Relaxed structures from a DFT study of these cases:
- an O vacancy with added 2 F near the interface of amorphous La2O3 on amorphous HfO2
- an O vacancy near the interface of amorphous La2O3 on amorphous HfO2

They can include metastable forms and reference structures, such as a clean host or a free molecule. Learned potentials proposed many of the starting structures, and made any amorphous part.

A periodic cell (F2Hf40La36O133, charge +1, net moment 1 μB), relaxed in r2SCAN:
211
Lattice="11 0 0 0 11 0 0 0 24.8596" pbc="T T T"
La 1.958 9.252 0.051
O 4.402 6.183 0.299
Hf 9.614 7.14 0.287
O 8.242 2.179 0.366
La 1.157 4.809 0.441
O 0.533 7.468 0.755
La 7.594 10.579 0.913
O 0.693 10.876 0.901
La 4.393 1.943 1.121
La 7.535 4.379 1.428
O 8.869 8.556 1.418
O 0.261 3.007 1.551
O 9.509 5.625 1.641
O 5.891 8.61 1.563
O 2.854 8.613 2.032
O 6.016 0.622 2.309
O 4.076 3.709 2.501
La 4.036 5.983 2.819
O 1.494 5.652 2.948
La 0.763 0.754 3.012
O 6.391 5.764 2.97
O 3.238 0.817 3.224
La 0.754 7.882 3.166
La 4.543 9.781 3.226
O 9.45 0.158 3.422
La 7.705 7.733 3.353
O 8.113 3.468 3.514
La 10.561 4.208 3.579
La 7.553 1.224 4.056
O 9.781 7.711 4.409
O 1.056 9.903 4.447
O 0.959 2.588 4.545
O 6.712 9.552 4.507
La 3.457 2.761 4.6
O 4.133 5.026 5.039
O 3.933 8.231 5.007
La 6.621 4.561 5.193
O 5.77 2.337 5.538
O 7.279 6.737 5.555
La 9.819 9.954 5.631
O 10.008 4.3 5.851
O 8.61 0.915 6.227
La 2.612 10.338 6.202
La 2.764 6.406 6.525
La 5.925 8.363 6.494
La 9.441 6.475 6.644
O 0.655 7.418 6.612
O 2.683 1.75 6.711
La 0.361 2.462 6.906
O 8.083 4.409 7.248
O 5.078 10.466 7.159
O 0.511 10.625 7.169
La 6.693 1.084 7.43
O 8.516 8.787 7.394
O 1.627 4.398 7.711
O 3.064 8.525 7.834
O 4.388 5.485 8.037
La 3.677 3.256 8.303
La 0.671 8.659 8.566
F 6.261 2.98 8.907
O 9.492 6.493 9.07
O 5.893 7.998 9.108
O 0.473 2.169 9.315
La 4.333 9.847 9.379
O 7.398 0.223 9.563
O 4.259 1.198 9.636
La 7.829 4.847 9.628
La 8.095 8.618 9.628
La 0.607 4.876 9.942
La 4.079 6.501 10.034
O 2.066 10.167 10.007
O 1.78 6.979 10.053
La 9.638 0.837 10.239
O 10.197 9.566 10.331
O 2.861 3.937 10.438
O 9.449 3.67 10.605
La 2.071 1.287 10.783
La 6.03 1.703 11.186
O 6.024 4.015 11.415
O 7.678 6.216 11.648
O 3.922 8.548 11.583
La 1.338 8.794 11.788
O 8.3 1.385 12.146
O 0.05 1.183 12.267
O 3.83 1.617 12.403
O 4.481 5.901 12.419
O 10.79 7.083 12.387
O 7.694 9.704 12.362
O 0.968 4.637 12.46
La 3.202 3.883 12.816
La 9.888 3.2 12.882
Hf 6.425 5.298 12.921
La 8.685 7.812 13.09
O 2.057 10.704 13.235
Hf 4.229 7.731 13.363
O 6.045 0.912 13.648
F 7.435 3.443 13.552
O 2.227 7.492 13.628
Hf 8.061 0.135 13.65
O 6.236 7.313 13.726
Hf 0.73 6.173 13.861
Hf 3.868 0.393 14.051
Hf 0.443 0.509 14.227
O 9.884 9.898 14.169
O 4.42 9.463 14.441
O 5.311 4.354 14.516
O 9.592 1.504 14.591
O 1.271 2.308 14.607
O 10.582 4.574 14.742
O 7.872 5.848 14.76
O 2.398 5.029 14.895
O 10.286 7.254 15.041
O 4.145 2.054 15.097
Hf 6.234 2.478 15.081
O 4.452 7.058 15.502
O 7.628 9.011 15.468
O 7.481 0.835 15.72
Hf 6.579 7.165 15.786
O 2.656 10.886 15.887
Hf 1.119 3.72 16.003
O 8.036 3.397 16.111
Hf 4.111 4.926 16.129
Hf 9.333 5.411 16.144
Hf 9.682 8.926 16.088
O 10.963 0.031 16.258
O 5.086 0.059 16.443
Hf 3.929 9.107 16.423
Hf 9.276 1.459 16.737
O 5.449 2.994 16.928
O 2.905 3.454 16.901
O 0.364 5.67 16.883
O 8.59 7.168 17.012
Hf 6.801 10.299 17.049
Hf 3.733 1.544 17.213
O 10.665 2.932 17.174
O 5.916 5.577 17.218
O 2.213 8.379 17.195
O 5.731 8.481 17.237
O 8.797 10.446 17.448
O 3.316 6.041 17.635
Hf 1.425 10.339 17.579
O 10.823 8.913 17.754
Hf 7.09 3.714 17.933
O 1.823 1.389 18.045
O 8.767 4.892 18.084
O 7.861 1.85 18.231
O 3.478 10.34 18.249
Hf 1.391 6.605 18.305
O 1.397 4.518 19.003
Hf 4.794 6.257 18.984
O 6.222 10.35 18.986
O 10.081 1.063 19.071
O 4.583 1.704 19.157
Hf 0.553 2.643 19.187
Hf 8.859 6.522 19.226
O 8.444 8.506 19.205
Hf 9.82 10.019 19.332
O 6.809 6.507 19.638
O 0.9 10.335 19.573
O 10.832 6.956 19.654
O 4.426 4.553 19.844
O 7.019 3.445 19.92
Hf 4.442 10.804 19.96
O 2.697 6.644 20.079
O 4.748 7.963 20.072
Hf 6.652 8.635 20.136
O 9.927 3.292 20.328
Hf 8.415 1.867 20.368
Hf 5.225 2.848 20.822
Hf 2.405 4.685 20.838
O 8.459 10.768 20.776
O 1.7 2.614 20.851
O 3.122 9.662 21.146
O 10.316 9.124 21.233
O 9.032 5.867 21.279
O 5.72 9.967 21.402
O 0.614 5.211 21.492
Hf 1.194 9.959 21.484
O 4.1 1.07 21.663
O 6.678 1.67 21.653
Hf 3.589 7.66 21.846
O 7.528 7.954 21.781
Hf 10.8 7.032 21.932
O 3.691 3.507 22.057
Hf 10.098 4.045 22.297
O 6.077 4.251 22.303
O 9.063 2.202 22.421
O 1.513 8.134 22.427
Hf 7.317 5.95 22.486
Hf 8.524 9.585 22.533
O 2.962 5.86 22.579
O 1.067 0.44 22.715
O 5.349 6.705 22.683
Hf 2.435 2.044 22.861
Hf 4.981 10.736 23.122
O 9.648 8.083 23.327
O 0.626 3.135 23.375
O 8.363 4.407 23.424
Hf 7.235 2.574 23.489
Hf 4.464 4.779 23.635
O 10.588 5.762 23.648
O 4.097 8.844 23.635
O 6.688 9.451 23.823
O 9.074 10.74 23.964
O 3.342 0.593 24.129
O 6.041 0.989 24.22
O 3.038 3.437 24.438
O 7.393 6.645 24.436
La 10.451 1.467 24.601
Hf 5.664 7.77 24.64
O 5.828 3.633 24.748

A periodic cell (F2Hf40La36O133, charge +2), relaxed in r2SCAN:
211
Lattice="11 0 0 0 11 0 0 0 24.8596" pbc="T T T"
La 1.958 9.266 0.047
O 4.395 6.182 0.3
Hf 9.609 7.148 0.281
O 8.231 2.179 0.368
La 1.144 4.814 0.432
O 0.533 7.469 0.735
La 7.582 10.575 0.912
O 0.713 10.902 0.93
La 4.383 1.956 1.114
La 7.547 4.386 1.385
O 8.883 8.555 1.443
O 0.207 3.051 1.607
O 5.897 8.601 1.563
O 9.508 5.643 1.658
O 2.851 8.593 2.029
O 5.987 0.619 2.308
O 3.975 3.71 2.496
La 3.995 5.991 2.796
La 0.742 0.779 3.032
O 1.44 5.667 2.989
O 6.364 5.744 2.972
La 0.712 7.9 3.132
La 4.536 9.775 3.217
O 3.207 0.8 3.32
La 7.691 7.715 3.344
O 9.432 0.167 3.41
O 8.111 3.475 3.485
La 10.524 4.223 3.576
La 7.534 1.233 4.04
O 9.756 7.689 4.424
O 1.017 9.902 4.436
O 6.71 9.52 4.498
O 0.875 2.645 4.598
La 3.41 2.784 4.614
O 4.127 5.045 5.021
O 3.925 8.243 5.011
La 6.578 4.564 5.119
O 5.755 2.36 5.528
O 7.274 6.687 5.609
La 9.801 9.972 5.608
O 9.664 4.179 6.018
O 8.581 0.899 6.199
La 2.622 10.345 6.158
La 2.755 6.42 6.52
La 5.904 8.359 6.49
O 0.638 7.421 6.625
O 2.671 1.737 6.718
La 9.438 6.56 6.656
La 0.368 2.357 6.981
O 8.53 4.189 6.991
O 5.076 10.469 7.141
O 0.502 10.686 7.147
La 6.684 1.083 7.424
O 8.537 8.781 7.385
O 1.6 4.379 7.696
O 3.053 8.561 7.812
O 4.368 5.509 8.019
La 3.685 3.272 8.299
La 0.69 8.711 8.561
F 6.335 3.093 8.761
O 9.424 6.506 9.059
O 5.887 8.022 9.09
O 0.489 2.158 9.353
La 4.333 9.868 9.366
O 7.41 0.249 9.56
O 4.31 1.235 9.617
La 8.085 8.631 9.638
La 7.876 4.854 9.682
La 0.646 4.877 9.956
La 4.091 6.509 10.036
O 1.786 6.994 10.032
O 2.076 10.188 10.01
La 9.651 0.818 10.281
O 10.208 9.55 10.322
O 2.879 3.954 10.43
O 9.481 3.694 10.625
La 2.096 1.292 10.821
La 6.058 1.712 11.195
O 6.087 4.028 11.378
O 7.691 6.226 11.631
O 3.931 8.541 11.572
La 1.353 8.793 11.792
O 8.319 1.394 12.16
O 0.068 1.167 12.281
O 7.737 9.712 12.345
O 3.867 1.627 12.402
O 4.501 5.892 12.411
O 10.809 7.077 12.385
O 0.99 4.633 12.466
La 3.213 3.886 12.839
La 9.921 3.187 12.911
Hf 6.442 5.301 12.922
La 8.708 7.814 13.092
O 2.086 10.719 13.219
Hf 4.244 7.728 13.358
F 7.444 3.444 13.547
O 6.065 0.908 13.646
O 2.241 7.492 13.625
Hf 8.083 0.132 13.662
O 6.252 7.314 13.714
Hf 0.743 6.175 13.87
Hf 3.895 0.392 14.052
O 9.909 9.891 14.175
Hf 0.475 0.499 14.251
O 4.429 9.456 14.434
O 5.318 4.356 14.505
O 9.609 1.487 14.601
O 1.268 2.318 14.61
O 10.592 4.577 14.748
O 7.88 5.847 14.749
O 2.406 5.031 14.901
O 10.295 7.252 15.043
O 4.151 2.061 15.09
Hf 6.247 2.482 15.081
O 4.464 7.054 15.493
O 7.636 9.018 15.456
O 7.488 0.838 15.723
Hf 6.59 7.17 15.782
O 2.645 10.885 15.87
Hf 1.125 3.726 16.02
O 8.041 3.401 16.11
Hf 4.123 4.927 16.133
Hf 9.336 5.411 16.144
Hf 9.689 8.924 16.094
O 10.966 0.024 16.271
O 5.082 0.059 16.423
Hf 3.93 9.104 16.415
Hf 9.282 1.454 16.749
O 5.455 2.998 16.924
O 2.915 3.456 16.903
O 0.366 5.67 16.888
O 8.586 7.168 17.006
Hf 6.799 10.303 17.045
Hf 3.735 1.546 17.209
O 10.666 2.932 17.178
O 5.922 5.58 17.219
O 2.216 8.377 17.193
O 5.735 8.486 17.225
O 8.796 10.437 17.449
O 3.318 6.042 17.634
Hf 1.43 10.335 17.585
O 10.829 8.903 17.763
Hf 7.093 3.716 17.934
O 1.826 1.391 18.043
O 8.77 4.892 18.086
O 7.856 1.848 18.232
O 3.482 10.341 18.237
Hf 1.392 6.61 18.306
O 1.395 4.511 19.005
Hf 4.796 6.254 18.986
O 6.219 10.348 18.982
O 10.074 1.062 19.061
O 4.582 1.702 19.154
Hf 0.551 2.638 19.19
Hf 8.858 6.518 19.232
O 8.445 8.501 19.209
Hf 9.819 10.016 19.331
O 6.809 6.503 19.646
O 0.897 10.344 19.576
O 10.832 6.949 19.663
O 4.421 4.552 19.847
O 7.015 3.443 19.922
Hf 4.439 10.8 19.957
O 2.691 6.643 20.082
O 4.746 7.962 20.069
Hf 6.651 8.634 20.137
O 9.923 3.283 20.335
Hf 8.408 1.864 20.365
Hf 5.217 2.845 20.818
Hf 2.4 4.682 20.837
O 8.458 10.767 20.777
O 1.689 2.609 20.862
O 3.116 9.658 21.14
O 10.315 9.123 21.234
O 9.029 5.86 21.286
O 5.715 9.966 21.401
O 0.61 5.203 21.503
Hf 1.19 9.96 21.486
O 4.09 1.066 21.662
O 6.668 1.665 21.651
Hf 3.583 7.66 21.841
O 7.525 7.955 21.786
Hf 10.801 7.028 21.931
O 3.686 3.504 22.058
Hf 10.089 4.04 22.302
O 6.075 4.245 22.311
O 9.051 2.197 22.429
O 1.509 8.135 22.43
Hf 7.313 5.949 22.486
Hf 8.524 9.586 22.532
O 2.958 5.86 22.58
O 1.063 0.432 22.733
O 5.346 6.703 22.685
Hf 2.425 2.042 22.863
Hf 4.978 10.739 23.12
O 9.644 8.079 23.324
O 0.609 3.129 23.396
O 8.354 4.405 23.438
Hf 7.223 2.571 23.48
Hf 4.455 4.78 23.629
O 4.092 8.848 23.636
O 10.58 5.756 23.657
O 6.685 9.452 23.826
O 9.08 10.726 23.978
O 3.342 0.596 24.137
O 6.037 0.989 24.222
O 3.022 3.438 24.437
O 7.393 6.645 24.443
La 10.435 1.463 24.612
Hf 5.657 7.769 24.635
O 5.811 3.628 24.757

A periodic cell (F2Hf40La36O133), relaxed in r2SCAN:
211
Lattice="11 0 0 0 11 0 0 0 24.8596" pbc="T T T"
La 1.948 9.224 0.063
O 4.398 6.193 0.299
Hf 9.601 7.13 0.296
O 8.252 2.194 0.374
La 1.164 4.811 0.44
O 0.511 7.468 0.792
La 7.605 10.598 0.927
O 0.671 10.853 0.859
La 4.402 1.934 1.12
O 8.83 8.559 1.385
O 0.316 2.97 1.501
La 7.494 4.374 1.515
O 9.48 5.605 1.629
O 5.867 8.641 1.56
O 2.833 8.627 2.05
O 6.035 0.64 2.326
O 4.221 3.689 2.53
La 4.048 5.966 2.838
O 1.535 5.61 2.868
La 0.755 0.711 2.986
O 6.377 5.811 2.968
O 3.243 0.817 3.139
La 0.788 7.847 3.222
La 4.536 9.786 3.245
O 9.416 0.156 3.4
La 7.693 7.768 3.36
O 8.117 3.502 3.617
La 10.604 4.185 3.573
La 7.554 1.251 4.085
O 9.783 7.751 4.38
O 1.004 2.492 4.499
O 6.66 9.571 4.54
O 1.058 9.902 4.462
La 3.481 2.709 4.587
O 3.891 8.198 5.004
O 4.069 4.995 5.061
La 6.564 4.589 5.332
O 7.271 6.789 5.491
O 5.75 2.317 5.604
La 9.818 9.935 5.66
O 10.455 4.468 5.779
O 8.609 0.927 6.245
La 2.564 10.282 6.257
La 2.705 6.358 6.535
La 5.885 8.311 6.507
La 9.433 6.399 6.611
O 0.652 7.491 6.574
O 2.695 1.758 6.72
La 0.409 2.562 6.852
O 5.027 10.415 7.167
O 0.493 10.557 7.213
O 7.822 4.698 7.317
La 6.67 0.994 7.434
O 8.493 8.793 7.409
O 1.694 4.416 7.774
O 3.065 8.445 7.883
O 4.418 5.476 8.026
La 3.72 3.247 8.301
La 0.621 8.577 8.593
F 6.319 2.876 8.95
O 9.631 6.465 9.048
O 5.883 7.984 9.127
O 0.469 2.171 9.291
La 4.311 9.818 9.4
O 7.395 0.149 9.565
O 4.263 1.17 9.632
La 7.792 4.858 9.553
La 8.076 8.633 9.627
La 0.577 4.87 9.943
La 4.061 6.497 10.01
O 2.042 10.155 10.005
O 1.773 6.962 10.093
La 9.642 0.85 10.199
O 2.873 3.897 10.446
O 10.169 9.571 10.36
O 9.436 3.637 10.589
La 2.065 1.295 10.744
La 6.026 1.682 11.186
O 5.968 3.993 11.43
O 7.658 6.221 11.644
O 3.91 8.56 11.594
La 1.323 8.803 11.791
O 8.298 1.364 12.132
O 0.052 1.195 12.251
O 3.815 1.596 12.399
O 4.468 5.91 12.412
O 10.779 7.079 12.387
O 7.649 9.69 12.386
O 0.964 4.633 12.457
La 9.866 3.206 12.848
La 3.209 3.875 12.793
Hf 6.41 5.294 12.9
La 8.671 7.806 13.081
O 2.042 10.689 13.255
Hf 4.219 7.732 13.363
F 7.429 3.442 13.542
Hf 8.049 0.13 13.645
O 2.218 7.492 13.632
O 6.04 0.917 13.651
O 6.225 7.308 13.73
Hf 0.727 6.167 13.85
Hf 3.854 0.39 14.05
Hf 0.425 0.518 14.205
O 9.87 9.902 14.163
O 4.419 9.465 14.445
O 5.312 4.357 14.519
O 9.584 1.516 14.582
O 1.283 2.297 14.606
O 10.579 4.569 14.736
O 7.874 5.852 14.761
O 2.4 5.026 14.89
O 10.285 7.254 15.038
O 4.147 2.051 15.098
Hf 6.232 2.48 15.077
O 4.447 7.061 15.507
O 7.625 9.007 15.474
O 7.48 0.834 15.718
Hf 6.574 7.16 15.783
O 2.67 10.888 15.901
Hf 1.12 3.715 15.989
O 8.037 3.397 16.106
Hf 4.107 4.925 16.124
Hf 9.337 5.413 16.138
Hf 9.681 8.924 16.081
O 10.967 0.039 16.246
Hf 3.933 9.11 16.428
O 5.093 0.059 16.455
Hf 9.278 1.462 16.723
O 5.452 2.993 16.928
O 2.903 3.454 16.898
O 0.367 5.671 16.877
O 8.598 7.171 17.013
Hf 6.807 10.296 17.05
Hf 3.737 1.543 17.214
O 10.669 2.932 17.17
O 5.917 5.576 17.215
O 2.215 8.382 17.195
O 5.733 8.478 17.243
O 8.803 10.455 17.445
O 3.318 6.041 17.633
Hf 1.425 10.343 17.573
O 10.822 8.923 17.744
Hf 7.094 3.713 17.93
O 1.825 1.389 18.047
O 8.768 4.895 18.079
O 7.876 1.857 18.23
Hf 1.393 6.602 18.302
O 3.479 10.34 18.257
O 1.4 4.527 19.001
Hf 4.796 6.263 18.982
O 6.227 10.355 18.987
O 10.093 1.065 19.088
O 4.588 1.709 19.157
Hf 0.558 2.651 19.183
Hf 8.862 6.529 19.218
O 8.445 8.514 19.199
Hf 9.825 10.023 19.333
O 6.812 6.513 19.631
O 10.834 6.967 19.642
O 0.906 10.324 19.569
O 4.431 4.558 19.841
O 7.024 3.447 19.917
Hf 4.447 10.811 19.962
O 2.704 6.649 20.075
O 4.752 7.969 20.073
Hf 6.655 8.641 20.136
O 9.932 3.304 20.32
Hf 8.422 1.872 20.375
O 1.712 2.623 20.838
Hf 5.233 2.855 20.828
Hf 2.41 4.693 20.838
O 8.459 10.771 20.776
O 3.128 9.671 21.149
O 10.317 9.13 21.234
O 9.036 5.881 21.27
O 5.724 9.974 21.403
O 0.618 5.228 21.481
Hf 1.199 9.962 21.482
O 4.111 1.079 21.66
O 6.688 1.683 21.661
Hf 3.595 7.665 21.849
O 7.53 7.96 21.778
Hf 10.796 7.043 21.934
O 3.696 3.516 22.057
Hf 10.106 4.057 22.288
O 6.077 4.265 22.296
O 9.076 2.211 22.416
O 1.515 8.137 22.425
Hf 7.318 5.958 22.483
Hf 8.522 9.591 22.541
O 2.966 5.866 22.577
O 1.068 0.459 22.69
O 5.35 6.716 22.68
Hf 2.443 2.051 22.857
Hf 4.985 10.741 23.126
O 9.65 8.094 23.334
O 0.641 3.147 23.351
O 8.37 4.417 23.401
Hf 7.248 2.59 23.506
Hf 4.472 4.787 23.641
O 10.59 5.775 23.639
O 4.098 8.848 23.635
O 6.688 9.458 23.823
O 9.059 10.765 23.955
O 3.34 0.596 24.115
O 6.042 0.997 24.224
O 3.054 3.444 24.442
O 7.387 6.648 24.428
La 10.465 1.477 24.585
Hf 5.668 7.78 24.646
O 5.846 3.649 24.742

A periodic cell (F2Hf40La36O133, charge +4), relaxed in r2SCAN:
211
Lattice="11 0 0 0 11 0 0 0 24.8596" pbc="T T T"
La 1.984 9.279 0.029
La 1.163 4.819 0.343
O 4.393 6.19 0.284
Hf 9.615 7.164 0.254
O 8.234 2.191 0.384
O 0.555 7.47 0.68
La 7.583 10.574 0.916
La 4.441 2.009 1.015
O 0.787 10.929 0.978
La 7.593 4.39 1.354
O 5.946 8.591 1.546
O 8.951 8.565 1.474
O 0.2 3.08 1.598
O 9.502 5.693 1.679
O 2.851 8.572 2.044
O 5.926 0.631 2.333
O 3.849 3.634 2.505
La 3.929 5.943 2.731
O 6.311 5.715 2.943
O 1.424 5.698 2.995
La 0.724 0.753 3.084
La 0.634 7.906 3.055
La 4.582 9.731 3.23
La 7.692 7.661 3.301
O 9.412 0.201 3.389
O 8.134 3.532 3.532
La 10.571 4.23 3.518
O 3.127 0.554 3.828
La 7.528 1.286 4.026
O 9.731 7.641 4.443
O 0.88 9.837 4.433
O 6.736 9.455 4.478
O 0.866 2.642 4.618
La 3.382 2.747 4.654
O 4.093 5.053 4.992
La 6.468 4.591 5.076
O 3.922 8.266 5.061
O 5.763 2.375 5.544
O 7.281 6.641 5.607
La 9.731 9.95 5.602
La 2.632 10.354 6.076
O 8.527 0.886 6.167
O 9.665 4.088 6.186
La 2.734 6.403 6.51
La 5.912 8.346 6.519
O 0.589 7.45 6.639
La 9.417 6.571 6.666
O 2.688 1.744 6.771
La 0.407 2.267 7.023
O 8.516 4.136 6.983
O 5.077 10.454 7.132
O 0.469 10.724 7.093
La 6.657 1.083 7.444
O 8.5 8.74 7.381
O 1.578 4.398 7.678
O 3.046 8.549 7.815
O 4.351 5.53 7.988
La 3.694 3.286 8.348
La 0.707 8.74 8.555
F 6.322 3.123 8.733
O 9.432 6.453 9.044
O 5.882 8.039 9.083
O 0.48 2.144 9.376
La 4.317 9.886 9.362
O 7.42 0.237 9.555
O 4.33 1.242 9.619
La 7.848 4.837 9.74
La 8.062 8.626 9.676
La 0.615 4.912 10.001
La 4.068 6.526 10.037
O 1.768 7.015 10.025
O 2.061 10.208 9.999
La 9.643 0.82 10.316
O 10.209 9.532 10.276
O 2.875 3.982 10.427
O 9.477 3.685 10.647
La 2.098 1.293 10.87
La 6.064 1.71 11.233
O 6.1 4.03 11.382
O 7.673 6.258 11.614
O 3.919 8.54 11.557
La 1.353 8.796 11.806
O 8.322 1.392 12.178
O 0.068 1.138 12.285
O 7.796 9.718 12.307
O 3.886 1.639 12.402
O 4.505 5.898 12.4
O 10.814 7.067 12.374
O 0.992 4.631 12.467
La 9.935 3.172 12.944
La 3.22 3.895 12.858
Hf 6.443 5.315 12.933
La 8.723 7.807 13.108
O 2.106 10.738 13.196
Hf 4.245 7.731 13.354
F 7.446 3.447 13.543
O 6.076 0.896 13.647
O 2.241 7.499 13.622
Hf 8.102 0.119 13.681
O 6.254 7.326 13.706
Hf 0.748 6.176 13.876
Hf 3.912 0.395 14.059
O 9.934 9.879 14.176
Hf 0.502 0.488 14.277
O 4.431 9.455 14.424
O 5.319 4.367 14.498
O 9.617 1.462 14.606
O 1.255 2.329 14.603
O 7.88 5.852 14.737
O 10.595 4.582 14.751
O 2.407 5.039 14.899
O 10.299 7.249 15.041
O 4.154 2.077 15.081
Hf 6.255 2.488 15.08
O 7.645 9.035 15.433
O 4.466 7.058 15.485
O 7.491 0.847 15.723
Hf 6.593 7.183 15.777
O 2.626 10.89 15.844
Hf 1.126 3.733 16.027
O 8.044 3.405 16.105
Hf 4.128 4.934 16.134
Hf 9.335 5.417 16.14
Hf 9.696 8.927 16.1
O 10.964 0.018 16.282
O 5.074 0.064 16.396
Hf 3.93 9.103 16.403
Hf 9.285 1.453 16.759
O 5.457 3.01 16.917
O 2.92 3.464 16.901
O 0.368 5.675 16.888
O 8.579 7.177 16.997
Hf 6.795 10.314 17.036
Hf 3.738 1.557 17.202
O 10.666 2.935 17.178
O 5.928 5.591 17.217
O 2.218 8.38 17.187
O 5.738 8.496 17.21
O 8.793 10.429 17.446
O 3.321 6.05 17.634
Hf 1.435 10.338 17.587
O 10.837 8.895 17.77
Hf 7.096 3.723 17.928
O 1.831 1.397 18.034
O 8.773 4.898 18.08
O 7.846 1.847 18.229
O 3.488 10.349 18.219
Hf 1.395 6.628 18.295
O 10.067 1.067 19.04
O 1.397 4.508 19.001
Hf 4.806 6.261 18.978
O 6.221 10.351 18.975
O 4.585 1.704 19.145
Hf 0.555 2.634 19.182
Hf 8.862 6.521 19.227
O 8.451 8.502 19.21
Hf 9.821 10.019 19.325
O 0.897 10.367 19.574
O 6.818 6.505 19.662
O 10.838 6.95 19.669
O 4.429 4.559 19.838
O 7.02 3.448 19.917
Hf 4.44 10.8 19.944
O 2.691 6.651 20.08
O 4.752 7.971 20.057
Hf 6.659 8.64 20.135
Hf 8.408 1.863 20.347
O 9.923 3.276 20.334
Hf 5.222 2.846 20.799
Hf 2.406 4.684 20.816
O 8.463 10.773 20.776
O 1.689 2.604 20.863
O 3.116 9.66 21.127
O 10.322 9.132 21.228
O 9.039 5.858 21.281
O 5.718 9.97 21.394
O 0.62 5.199 21.506
Hf 1.193 9.971 21.481
O 6.671 1.669 21.647
O 4.091 1.067 21.656
Hf 3.58 7.671 21.819
O 7.535 7.97 21.792
Hf 10.813 7.033 21.909
O 3.696 3.512 22.039
Hf 10.09 4.037 22.289
O 6.092 4.246 22.308
O 9.058 2.192 22.438
O 1.516 8.145 22.423
Hf 7.328 5.958 22.469
Hf 8.538 9.599 22.528
O 2.958 5.868 22.577
O 5.354 6.705 22.675
O 1.08 0.422 22.76
Hf 2.433 2.042 22.839
Hf 4.997 10.746 23.107
O 9.655 8.083 23.307
O 0.61 3.127 23.397
O 8.362 4.41 23.44
Hf 7.241 2.581 23.457
Hf 4.466 4.805 23.585
O 4.104 8.86 23.629
O 10.581 5.754 23.65
O 6.697 9.466 23.827
O 9.102 10.708 24.009
O 3.371 0.611 24.141
O 6.063 1 24.217
O 3.035 3.449 24.407
O 7.413 6.655 24.437
La 10.448 1.46 24.624
Hf 5.668 7.773 24.614
O 5.818 3.65 24.761
